compound & symmetry & case & method & remark & result \\
\hline
solid Sn(C8H14NS2)2(Me)2 (C8H14NS2 has SMILES CN(C(=S)[S-])C1CCCCC1) & - & molecular crystal, orthorhombic, sp. gr. Pnma, 4 f.u. per unit cell & PBE0-D4//rev-vdW-DF2 & the same calculation in rev-vdW-DF2 missed its lab check on differences between like compounds & vibrationless sublimation energy Δ_subE at 0 K 163.4 kJ mol⁻¹; latent heat of sublimation at 298 K, estimated by subtracting 2RT from the static energy 158.4 kJ mol⁻¹; static sublimation energy (D4 dispersion term only) 186.9 kJ mol⁻¹ \\
transition state of the gas-phase ligand exchange Ru(MeCp)2 + AlH3 → RuH(MeCp) + AlH2(MeCp) & - & step 1 of 2 on the singlet surface & ωB97X-D3(BJ) & - & absolute value of the imaginary frequency 400 1/cm; internuclear distance R(Ru–Al) of the additional bond between the two reactant fragments 2.88 Å; Ru-Al Mayer bond order (extra bond between the reactants) 0.26; Σq_Hirshfeld (atoms of reactant 1) 0.29 e \\
Si0.5Ge0.5(100)-(2×1), with one H on each dimer atom & - & etch step (*Si)GeH3 + H(g) → *Si• + GeH4(g) (H• breaking the last Ge-Si back bond, from the Ge side; once the site has reacted with 2 H2), at a site where one Ge atom starts bonded to H at 1.53, H at 1.53, H at 1.54, Si at 2.39 Å, 1.22 nm² cell & HSE06-D3(BJ)//r2SCAN+rVV10 & not checked against measurements; one random arrangement of the alloy & overall reaction energy, separated reactants to separated products -0.98 eV; reaction energy before product desorption, relative to the separated reactants -1.35 eV; desorption energy of the product molecule 0.37 eV \\
MoCl5 adsorbed on Mo(110) precovered with 23.2 B per nm² & - & 1.12 nm² cell & rev-vdW-DF2 & - & minimum bond length from adsorbed-species chlorine to surface boron 1.85 Å; r_max(Mo–Cl), adsorbate-internal bonds 2.72 Å \\
a-Ta2O5 with an OH site density of 4.7 sites/nm² & - & bis(cyclopentadienyl)dimethylhafnium adsorbed, surface cell area 1.27 nm², p = 10 Pa & transition-state theory on rev-vdW-DF2//r2SCAN+rVV10 & not checked against measurements; one patch of a glass that a learned potential made; the slab has a lower form & log10 of the fractional coverage of physisorbed or chemisorbed intact molecules in equilibrium with the gas at 250 °C, not counting reactions -4.8 \\
the first intermediate in the aqueous cleavage of the Si-Si bond of Si(OH)-Si at a corner of a ten-atom cage cut from silicon and capped with H, as on a (111) face (a cluster model of silicon) by F⁻ & - & 3 further explicit waters, etchant at 1 mol/L, associative path; at this point: adduct & B3LYP-D4/C-PCM & - & Si–Si distance to the leaving group 2.494 Å; new Si–F bond length 1.825 Å; entering group–reaction centre–leaving group bond angle 174 deg \\
the gas-phase dissociative electron attachment e⁻ + Si(vinyl)Cl3 → SiCl3 + C2H3⁻ & - & - & PBE0-D3(BJ)//ωB97X-D3(BJ) & not checked against measurements & 0 K thermochemical limit for the reaction 3.61 eV \\
HfN & Fm-3m & randomly placed Ti atoms on Hf sites, 12.0 per 100 lattice sites, or 24% of the Hf sites & GGA-PBEsol & - & N(EF) 0.34 states/(eV atom) \\
polar o-ZrO2 with 3.12% of the cations replaced by Ca and 1.56% of the O sites left vacant as compensation & - & (111) film, εxx = εyy = -3%, single SQS cell (Zr31CaO63) & GGA-PBEsol & not checked against measurements & tr(ε^S)/3 (static, relative) 26.7; low-frequency dielectric constant along the growth direction at constant strain 28.8; average high-frequency dielectric constant ε∞ 5.45; ε11^S (static, a = long axis) 21.2; strain-clamped static dielectric constant εbb 26.1; static relative permittivity εr along the polar c-axis at constant strain 32.7 \\
gas-phase reaction MnI3 → MnI2 + I & - & - & a collision-limit estimate on r2SCAN-D4//PBE0-D3(BJ) & not checked against measurements & upper limit of log10 k∞ (k∞ in s⁻¹) at 200 °C 3.6; upper limit of log10 k∞ (k∞ in s⁻¹) at 300 °C 5.6; upper limit of log10 k∞ (k∞ in s⁻¹) at 400 °C 7.0 \\
IGZO (InGaZnO4) & P2/m, monoclinic & vacant O site, ordered cation arrangement, at the O site with 1 Ga and 3 In nearest neighbours, mean distance 2.15 Å, net magnetization 0 μB in charge state +2 and 1 μB in charge state +1, metastable structure in charge state +1 & HSE06 hybrid DFT & one charge is never the lowest (negative U); from an extrapolated curve; such values missed their lab check & E(q = +1, Req of q = +2) − E(q = +1, Req of q = +1) 0.71 eV; Huang–Rhys factor in charge state +1, starting from the geometry of charge state +2 29 \\
gas-phase dissociative electron attachment e⁻ + Pt(CO)2(CNMe) → Pt(CO)2 + CNMe⁻ (as loosely held pieces) & - & CNMe: methyl isocyanide & PBE0-D3(BJ)//ωB97X-D3(BJ) & not checked against measurements & 0 K thermochemical limit for the reaction 1.63 eV \\
amorphous SiO2 with 4.1 OH per nm² & - & reaction O-H* + Ru(EtCp)2 → O-Ru(EtCp)* + EtCpH (Ru(EtCp)2 = bis(ethylcyclopentadienyl)ruthenium) at a full inhibitor layer of (diethylamino)trimethylsilane (bound by SiMe3(NEt2) + H* → SiC3H9* + C4H11N; 2.8 per nm²), 1.45 nm² cell, gas at 10 Pa & transition-state theory on ωB97M-V//r2SCAN+rVV10 & not checked against measurements; from a constrained structure, not a true saddle; one patch of a glass that a learned potential made; the slab has a lower form; with estimated vibrations & log10 k_fwd (k_fwd in s⁻¹, adsorbed reactant) at 250 °C -45.0 \\
the coincidence interface of NiAl(110) with Al-terminated α-Al2O3(0001) & - & matched at 8:5 surface cells, rotated by 0°, Al2O3 strained by -1.8% and -3.7% & r2SCAN+rVV10 & not checked against measurements; an idealized interface; the partner is strained, as a thick film wouldn't be; a lower structure may exist; the conductor's atoms have changed the termination & work of cleaving inside the NiAl, leaving its interfacial layer attached 3.85 J m-2 \\
monoclinic gallium oxide & - & vacant Ga site, 4-fold O-coordinated Ga site, mean distance 1.84 Å, total magnetic moment 1 μB for q = -2 and 0 μB for q = -3, metastable configuration for q = -3 & HISS & one charge is never the lowest (negative U); an unsure charge correction; such values missed their lab check & emission linewidth at 0 K for electron capture by the -2 charge state 0.60 eV \\
polar o-ZrO2 with 6.25% of the cations replaced by Y and 1.56% of the O sites left vacant as compensation & - & (111) film, εxx = εyy = -3%, single SQS cell (Zr30Y2O63) & r2SCAN meta-GGA & not checked against measurements & lattice constant a 5.221 Å; b 5.043 Å; unit-cell edge c 5.097 Å \\
gas-phase dissociation Ga(NEtMe)3⁻ → Ga(NEtMe)2 + NEtMe⁻ & - & - & ωB97M-V//ωB97X-D3(BJ) & not checked against measurements & fragmentation energy at 0 K 2.67 eV \\
Si(NH2)F2-NHSiH3 + H3PO4 reaction in water (Si–N bond breaking, silicon nitride cluster model) & - & explicit solvation by 3 further H2O, 1 mol dm⁻³ etchant, associative mechanism as an alternative to the lowest route found & ωB97M-V/SMD//B3LYP-D4 & this method missed its lab check; the vibrations don't confirm a saddle; ωB97M-V's Si-N barriers are far below those from measured etch rates & maximum Gibbs energy rise from the reactants or any minimum to a later transition state at 25 °C 40.9 kJ mol⁻¹ \\
pristine Ru(0001) & - & N atom (bonded to 3 H, and to Ru of the surface) of intact adsorbed NH3, 0.99 nm⁻² coverage & r2SCAN on r2SCAN+rVV10 geometries & - & atoms-in-molecules (AIM) charge on N in the ground state -1.22 e; net Bader charge of the core-ionized nitrogen atom, core-hole charge included -1.40 e; ΔN_Bader of the adsorbate (core-hole state minus ground state, overestimates charge transfer) 0.50 \\
polar orthorhombic (Pca21) ZrO2 with Ga on 12.5% of the cation sites and Ta on 12.5% of the cation sites & - & stress-free, one quasi-random Zr24Ga4Ta4O64 cell, single domain, axis 1 the long one and 3 along the polarization as counted from fluorite & GGA-PBEsol & not checked against measurements; linear only in small strains & stiffness coefficient C44 65 GPa; stiffness coefficient C55 57 GPa; stiffness coefficient C66 91 GPa \\
cubic aluminum phosphide & - & Al-site Ta, neutral defect with 2 unpaired electrons, concentration 1 × 10²⁰ cm⁻³ & PBEsol (partly with r2SCAN force constants) + T-matrix and Boltzmann transport & the same calculation in r2SCAN missed its lab check; leaves out scattering by the defect's spin or reorientation & average phonon-defect scattering rate at 1 THz due to force-constant changes only 0.10 ns⁻¹; average phonon-defect scattering rate at 1.5 THz due to force-constant changes only 0.62 ns⁻¹; average phonon-defect scattering rate at 2 THz due to force-constant changes only 2.5 ns⁻¹; average phonon-defect scattering rate at 3 THz due to force-constant changes only 39 ns⁻¹; average phonon-defect scattering rate at 4 THz due to force-constant changes only 76 ns⁻¹; average phonon-defect scattering rate at 6 THz due to force-constant changes only 47 ns⁻¹ \\
two-atom system of uncharged Be and Zn in free space & - & collision: head-on, energy: CM frame, electronic state: lowest found & scalar-relativistic Hartree-Fock & not checked against measurements & internuclear separation at closest approach for E = 1 eV 2.028 Å; internuclear separation at closest approach for E = 3 eV 1.690 Å; internuclear separation at closest approach for E = 10 eV 1.286 Å; internuclear separation at closest approach for E = 30 eV 0.951 Å; internuclear separation at closest approach for E = 100 eV 0.683 Å; internuclear separation at closest approach for E = 300 eV 0.4845 Å \\
Nd:HfO2 in the antipolar Pbca phase, 6.25 cation% Nd, with compensating V_O on 1.56% of O sites & - & relaxed lattice parameters and positions (zero stress), one Hf30Nd2O63 SQS, no configurational averaging & r2SCAN+rVV10 & not checked against measurements & relative energy (polar Pca2_1 phase = 0) -12.7 meV per formula unit \\
hydrogenated amorphous silicon carbonitride (SiCN:H) with 21% H (modelled as Si46N32C26H28) & - & reaction Si-N + H2O → Si-OH + H-N of one molecule with one Si-N bond, at one 1.79 Å bond picked as typical, with the attacked Si bonded to 4 N, and the leaving N to 3 Si at angles of 115° and 124° to the bond & rev-vdW-DF2 on r2SCAN+rVV10 geometries & barely checked against measurements; the glass is a bond-switching model; this glass's gap and easiest reactions may be those of defects; probably about 0.2 eV too low, to judge by coupled cluster on molecules & ΔE‡ (relative to the separated gas molecule and glass) 1.80 eV \\
gaseous ScCl2(SMe) & - & name: dichloro(methanethiolato)scandium & ωB97M-V without VV10//ωB97X-D3(BJ) & not checked against measurements & orientationally averaged static electronic polarizability 14.6 Å^3 \\
dissociation of adsorbed CH into adsorbed C and H atoms on the N/Ti-terminated TiN(100) surface & - & - & optB88-vdW//rev-vdW-DF2 & not checked against measurements & reaction energy with each species adsorbed separately 0.94 eV \\
aqueous YF2(H2O)-OY(OH)2(H2O) + H2O2 reaction (Y–O cleaved, etchant O–O bond preserved, Y2O3 cluster model) & - & 1 M etchant, 3 extra explicit solvent waters, competing path to the lowest found, bond from metal to incoming group forms first & PBE0-D3(BJ)/SMD//B3LYP-D4 & this method missed its lab check; the metal has fewer neighbors than in many solids, so may react far more easily than its film; the metal may hold too few waters; ωB97M-V's barriers on metals are below measured ones; forms with a further bridge, which can be much lower, were left out & maximum Gibbs energy rise from the reactants or any minimum to a later transition state at 25 °C 30.5 kJ mol⁻¹ \\
Ag & Fm-3m & interstitial O & GGA-PBEsol & not checked against measurements & site energy of O relative to its most favourable site, E_f − E_f,min 0.00 eV \\
HZO (HfZrO4) & Pc, monoclinic & defect pair of an O self-interstitial and H in an interstitial position, polar orthorhombic phase, Hf and Zr in alternate (001) planes, charge 0, spin 1/2, about C1 symmetry, nucleus: Zr with 7 O at 2.10 to 2.24 Å, 3.6 Å from the atom with the most spin & HSE06 hybrid DFT & this charge is never the stable one & ⁹¹Zr quadrupole coupling constant CQ -15.8 MHz; asymmetry parameter η 0.66; spin-up minus spin-down electron count in the atom's Voronoi cell 0.003 electrons; net s-electron spin within the atom's projector augmented-wave sphere -0.001 electrons; d-orbital spin population in the atom's PAW sphere 0.001 electrons \\
hydroxylated α-Al2O3(0001), with 15.3 bridging OH per nm² & - & surface O atom (bonded to 2 Al, and to Al of the adsorbate; accepting an H bond from O; 0.1 Å below the adsorbate-free surface's top heavy atom) beside the adsorbed product of the step O-AlMe(OiPr)* + H2O → O-Al(OH)(OiPr)* + CH4 (earlier: AlMe2(OiPr) monomer binds at O-H and loses Me as CH4), coverage 0.73 per nm² & r2SCAN+rVV10 & the product may have lower forms & shortest O–Al bond length 1.79 Å; largest bond length d(O–Al) 1.90 Å; distance from surface O to the bonded Al atom of the adsorbate 1.77 Å; length of the hydrogen bond accepted from oxygen, measured between H and the acceptor 2.20 Å \\
cadmium telluride (CdTe) & F-43m, cubic & [111] tensile deformation with full transverse and shear relaxation & r2SCAN meta-GGA & - & minimum phonon frequency over q-points commensurate with a small supercell at a tensile strain of 15% (excluding acoustic modes at Γ, imaginary given as negative) 0.73 THz \\
β-Si3N4(0001) with 6.0 NH2 and 6.0 NH per nm² & - & surface N atom (bonded to 2 H and Si, and to Hf of the adsorbate; donating an H bond to N; 0.1 Å above the adsorbate-free surface's top heavy atom) beside intact adsorbed Hf(OiPr)4, coverage 0.67 per nm² & r2SCAN+rVV10 & - & internuclear distance of the nitrogen-hydrogen bond 1.02 Å; internuclear distance of the nitrogen-silicon bond 1.77 Å; distance from surface N to the bonded Hf atom of the adsorbate 2.40 Å; H···A contact length of the donated hydrogen bond (A = N) 2.15 Å \\